DFT results

GaHf₂N (R3m) / DFT (PBEsol) / bulk resistivity × MFP, directional mean: 16.07 10⁻¹⁶ Ω m² / in-plane ρλ product: 13.89 10⁻¹⁶ Ω m² / ρλ along the c-axis: 23.46 10⁻¹⁶ Ω m² / Poisson's ratio νH in the Hill approximation: 0.236 / longitudinal wave speed cL in a polycrystal: 5.065 km s⁻¹ / transverse wave speed cT in a polycrystalline solid: 2.978 km s⁻¹
PdNb₅ (Cmmm) / LDA+SOC / density of states N(E) averaged over approximately EF ± 0.2 eV: 0.882 states/eV per atom
ordered AlAs₀.₅Sb₀.₅ (P4̄m2) / GAM / heat of formation: 0.30 eV/atom
RuPSe (P2₁/c), at p = 3 GPa / r2SCAN meta-GGA / maximum first-shell Se–neighbour separation r_max: 2.432 Å / volumetric strain: -1.738 %
InNbZr₂ (P4/mmm) / OFR2 / mean atomic volume: 20.8 Å³ per atom
stannite-type CZTSe, biaxially strained by +2% in the (110) plane, cell otherwise fixed / PET-OMAD-S (machine-learned potential) / frequency of the lowest Γ-point optical mode (negative values denote imaginary frequencies): 62.10 cm⁻¹
AlTa₂HfC₄ (Pmmm) / DFT-LDA / density of states N(E) averaged over approximately EF ± 0.2 eV: 0.213 states/eV per atom
PdKRbBr₄ (Pmmm), at p = 1.5 GPa / PET-MAD-S 1.6 (machine-learned potential) / frequency of the lowest Γ-point optical mode (negative values denote imaginary frequencies): 65.77 cm⁻¹